Relaxed structures from a DFT study of interstitial H in amorphous Ga-Zn oxide (Ga:Zn = 2:1)

They can include metastable forms and reference structures, such as a clean host or a free molecule. Learned potentials proposed many of the starting structures, and made any amorphous part.

A periodic cell (Ga48HO96Zn24, charge +1), relaxed in r2SCAN:
169
Lattice="12.9038 0 0 0 12.9038 0 0 0 12.9038" pbc="T T T"
O 6.704 6.212 0.054
O 9.037 0.241 0.234
Ga 5.568 2.695 0.159
O 10.921 2.722 0.188
Zn 2.51 4.672 0.228
Ga 9.119 3.311 0.293
O 9.45 5.126 0.292
Ga 12.235 10.888 0.276
O 5.797 0.736 0.443
Ga 4.788 9.268 0.437
O 4.396 11.037 0.529
O 0.804 3.678 0.613
O 3.729 3.082 0.738
O 1.786 0.686 1.081
O 9.114 10.378 1.118
O 11.548 12.494 1.094
O 11.958 6.156 1.334
O 6.402 8.89 1.323
O 11.691 9.436 1.296
Ga 9.749 12.027 1.534
O 8.809 7.29 1.623
Ga 1.894 7.694 1.579
O 3.674 8.322 1.594
Ga 5.236 12.246 1.605
Ga 6.987 7.11 1.696
O 2.072 5.87 1.816
Ga 10.186 6.113 1.892
Zn 12.871 0.746 2.023
O 8.942 2.626 2.019
O 5.94 3.199 1.954
Zn 0.336 4.825 2.096
Ga 7.658 9.99 2.066
O 6.839 11.68 2.352
Ga 4.152 3.335 2.525
Zn 10.665 3.023 2.643
Ga 2.537 0.544 2.771
Ga 7.45 2.983 2.994
O 0.992 8.532 2.956
Ga 12.122 9.086 3.006
O 4.063 12.456 3.017
O 12.3 2.316 3.05
O 5.913 6.87 3.131
O 10.314 4.87 3.232
Ga 4.541 8.083 3.276
O 9.419 12.297 3.318
O 3.053 2.198 3.477
O 0.969 12.819 3.476
O 10.948 7.75 3.64
O 4.11 4.651 3.727
O 8.072 9.374 3.784
Ga 7.666 12.621 3.77
O 7.106 1.43 3.945
Zn 2.438 5.604 3.946
O 7.577 4.513 3.952
O 0.607 4.743 4.026
O 5.062 9.721 3.972
O 11.92 10.591 4.115
O 3.167 7.421 4.296
Zn 5.807 5.275 4.394
Zn 3.773 11.16 4.536
Ga 0.147 3.019 4.583
Ga 9.438 8.275 4.596
Zn 12.173 6.333 4.711
Ga 9.24 5.093 4.791
Ga 1.77 8.671 4.84
O 1.897 10.559 4.755
Zn 10.187 11.168 4.785
Ga 0.413 11.659 4.762
Ga 6.639 9.911 4.914
O 8.492 6.791 4.999
O 7.169 11.64 5.255
Ga 3.029 2.441 5.384
O 0.664 7.334 5.432
O 1.306 1.871 5.484
Zn 6.17 1.848 5.554
O 10.86 5.559 5.816
O 4.312 1.278 5.856
O 9.821 9.478 5.965
O 12.059 2.888 6.136
O 6.204 3.625 6.224
O 9.165 3.673 6.158
O 2.995 4.062 6.246
O 5.228 6.162 6.15
Zn 7.014 6.909 6.212
O 9.596 12.365 6.197
O 12.571 12.593 6.23
O 6.581 8.787 6.346
O 4.36 11.373 6.44
Zn 3.664 7.181 6.463
O 2.762 8.854 6.511
Ga 10.878 4.065 6.878
Ga 0.205 1.424 6.98
Ga 7.923 12.317 7.012
O 6.638 0.728 7.079
Zn 4.779 4.475 7.127
Ga 4.872 0.1 7.184
Ga 7.69 3.925 7.205
Ga 10.994 12.558 7.333
Zn 0.665 7.4 7.417
O 12.556 9.059 7.373
Ga 10.795 9.42 7.519
Ga 3.317 10.248 7.492
O 7.699 5.75 7.646
O 2.351 6.493 7.707
Ga 2.283 4.718 7.859
Ga 6.33 9.384 8.029
O 11.432 1.266 8.071
O 7.069 11.027 8.106
O 1.357 1.2 8.399
O 11.207 11.089 8.421
O 2.089 11.122 8.502
O 0.765 4.076 8.568
O 4.593 9.339 8.648
Zn 0.384 10.364 8.567
O 8.694 0.016 8.721
O 10.843 4.246 8.709
O 3.831 4.193 8.832
O 4.355 0.29 8.879
O 7.688 3.229 8.89
O 12.451 6.698 8.972
O 10.19 8.591 9.12
O 7.304 8.28 9.217
Ga 7.505 6.449 9.274
Zn 2.501 12.822 9.319
Ga 8.12 1.556 9.476
Ga 12.378 4.967 9.533
Zn 1.276 2.526 9.714
Ga 11.207 1.642 9.836
Zn 9.283 4.088 9.852
Ga 7.283 11.698 9.867
Ga 11.759 8.033 10.01
O 5.944 5.821 10.149
Ga 8.731 8.99 10.243
O 0.276 9.207 10.182
H 6.134 4.871 10.253
Zn 10.559 11.442 10.313
O 9.556 2.252 10.49
O 8.672 5.767 10.509
Ga 4.596 9.746 10.467
O 8.72 10.77 10.485
Zn 4.892 0.771 10.648
O 12.422 2.782 10.601
Ga 3.846 3.903 10.634
O 7.014 0.554 10.691
O 5.787 11.058 10.726
O 11.442 0.156 10.849
O 5.141 2.722 11.24
O 2.261 3.18 11.203
O 3.039 0.322 11.292
O 2.996 9.982 11.269
O 12.485 5.229 11.43
Ga 1.338 9.317 11.641
O 11.178 7.638 11.715
O 5.026 8.327 11.736
Ga 5.26 6.508 11.807
O 11.101 10.464 11.846
O 3.847 5.372 11.851
O 8.585 8.22 11.884
Ga 12.404 3.562 12.267
Ga 8.522 6.43 12.255
Zn 2.765 11.702 12.423
Ga 7.471 0.817 12.493
Zn 10.812 0.833 12.478
O 7.52 2.699 12.529
Zn 2.444 1.79 12.569
Ga 12.468 6.726 12.565
O 1.151 7.762 12.737
O 1.089 10.75 12.814
Zn 10.129 9.09 12.863

A periodic cell (Ga48HO96Zn24, charge +1), relaxed in HSE06:
169
Lattice="12.9038 0 0 0 12.9038 0 0 0 12.9038" pbc="T T T"
Ga 5.574 2.635 0.204
O 10.92 2.719 0.186
Zn 2.523 4.642 0.22
O 9.405 5.107 0.242
O 9.053 0.239 0.271
Ga 9.12 3.283 0.294
Ga 12.224 10.874 0.296
O 5.836 0.696 0.496
Ga 4.785 9.296 0.474
O 4.4 11.056 0.548
O 0.797 3.692 0.602
O 3.736 3.06 0.776
O 1.809 0.678 1.107
O 9.104 10.372 1.115
O 11.561 12.487 1.109
O 11.921 6.139 1.301
O 6.405 8.907 1.33
O 11.669 9.444 1.322
Ga 9.765 12.006 1.542
Ga 6.968 7.119 1.643
O 8.785 7.256 1.627
Ga 1.887 7.717 1.572
O 3.661 8.348 1.602
Ga 5.252 12.229 1.649
O 2.062 5.892 1.794
Ga 10.14 6.052 1.818
O 8.946 2.635 2.031
O 5.934 3.16 1.996
Zn 12.886 0.738 2.053
Zn 0.324 4.843 2.079
Ga 7.674 9.978 2.089
O 6.847 11.654 2.389
Ga 4.149 3.309 2.557
Zn 10.659 3.01 2.679
Ga 2.552 0.535 2.794
Ga 7.458 2.967 3.015
O 0.992 8.538 2.958
Ga 12.128 9.106 3.022
O 4.069 12.44 3.04
O 12.294 2.306 3.087
O 5.885 6.857 3.063
O 10.302 4.874 3.204
Ga 4.546 8.091 3.267
O 9.436 12.268 3.322
O 3.075 2.172 3.52
O 0.987 12.82 3.5
O 10.98 7.788 3.691
O 4.083 4.63 3.752
O 8.079 9.353 3.797
Ga 7.694 12.596 3.785
O 7.583 4.51 3.948
Zn 2.434 5.636 3.861
O 7.148 1.405 3.955
O 0.615 4.747 4.007
O 5.077 9.71 3.979
O 11.942 10.609 4.13
Zn 5.809 5.285 4.33
O 3.175 7.431 4.281
Ga 0.157 3.038 4.596
Ga 9.454 8.274 4.613
Zn 3.789 11.152 4.57
Zn 12.185 6.378 4.712
Ga 9.253 5.105 4.772
Ga 1.786 8.681 4.844
O 1.904 10.562 4.772
Zn 10.208 11.172 4.806
Ga 0.427 11.667 4.784
Ga 6.65 9.895 4.924
O 8.508 6.794 5.012
O 7.203 11.61 5.265
Ga 3.036 2.394 5.433
O 0.701 7.338 5.44
Zn 6.166 1.768 5.549
O 1.302 1.884 5.496
O 4.311 1.209 5.849
O 10.876 5.57 5.792
O 9.84 9.48 5.976
O 9.199 3.695 6.134
O 5.247 6.14 6.094
O 12.099 2.933 6.171
O 6.231 3.548 6.191
Zn 7.031 6.898 6.22
O 9.607 12.369 6.215
O 12.578 12.605 6.245
O 6.557 8.77 6.35
O 3.05 3.941 6.419
Zn 3.692 7.178 6.414
O 2.811 8.86 6.495
O 4.392 11.352 6.468
Ga 10.891 4.101 6.875
Ga 0.203 1.436 6.991
Ga 7.936 12.287 7.025
O 6.644 0.678 7.087
Zn 4.833 4.447 7.054
Ga 4.877 0.08 7.214
Ga 7.706 3.873 7.161
Ga 11.003 12.566 7.348
Zn 0.713 7.412 7.416
O 12.59 9.073 7.371
Ga 10.832 9.425 7.511
Ga 3.343 10.233 7.509
O 7.617 5.684 7.643
O 2.414 6.512 7.7
Ga 2.391 4.761 7.967
Ga 6.345 9.365 8.036
O 11.423 1.277 8.078
O 7.095 10.997 8.121
O 1.328 1.208 8.419
O 11.221 11.092 8.421
O 2.113 11.126 8.489
Zn 0.4 10.387 8.569
O 0.873 4.129 8.666
O 10.876 4.301 8.708
O 4.62 9.367 8.687
O 8.703 12.878 8.744
O 7.76 3.152 8.817
O 4.323 0.388 8.871
O 4.027 4.439 8.956
O 12.515 6.719 8.976
O 7.369 8.252 9.147
O 10.241 8.589 9.101
Ga 7.321 6.396 9.249
Zn 2.495 12.831 9.313
Ga 8.163 1.528 9.501
Ga 12.416 4.996 9.535
H 4.946 5.643 9.482
Zn 1.286 2.526 9.746
Ga 11.218 1.637 9.848
Zn 9.264 4.098 9.786
O 5.612 6.236 9.945
Ga 7.327 11.689 9.868
Ga 11.803 8.052 9.994
Ga 8.762 8.925 10.197
O 0.292 9.239 10.184
Zn 10.544 11.419 10.318
O 9.58 2.276 10.49
O 8.447 5.683 10.486
Ga 4.582 9.814 10.49
O 8.706 10.699 10.497
O 12.442 2.751 10.623
Zn 4.923 0.511 10.696
O 7.096 0.525 10.724
Ga 3.961 3.804 10.702
O 5.703 11.225 10.671
O 11.409 0.145 10.849
O 2.326 3.156 11.206
O 3.01 0.264 11.304
O 5.128 2.54 11.31
O 2.974 10.012 11.268
O 12.475 5.221 11.426
Ga 1.338 9.322 11.648
Ga 5.2 6.578 11.749
O 11.219 7.652 11.685
O 8.629 8.163 11.843
O 5.015 8.413 11.765
O 3.908 5.317 11.879
O 11.1 10.468 11.863
Ga 8.45 6.386 12.198
Ga 12.396 3.559 12.266
Ga 7.49 0.801 12.521
Zn 10.818 0.818 12.492
Zn 2.723 11.694 12.483
Zn 2.497 1.751 12.566
O 7.518 2.672 12.569
Ga 12.47 6.721 12.553
O 1.15 7.761 12.732
Zn 10.121 9.082 12.848
O 6.653 6.263 12.89
O 1.076 10.714 12.859
